Calculated properties

When CrGe$_{3}$ (Cmmm) is calculated with r²SCAN, the ρ is 5.47 g/cm³, the decomposition energy (negative if stable) is 46 meV per atom, the atomisation energy per atom is 3.74 eV per atom and the density of states at the Fermi level is 0.13 per eV per atom.
We ran r²SCAN on Nb$_{5}$Se$_{4}$ (I4/m) and found that its bulk modulus is 122 GPa.